hexagonal AlNiLa₃S₇ [P6₃] by DFT (r2SCAN) -> D_calc 4.43 g/cm3, energy above the convex hull of competing phases -16 meV per atom, cohesive energy E_c 5.35 eV per atom
Hf3TaCd2B6 [P3m1] by DFT (r2SCAN) -> D_calc 11.13 g/cm3, energy above the convex hull of competing phases 89 meV per atom, cohesive energy E_c 6.26 eV per atom, DOS(E_F) 0.22 per eV per atom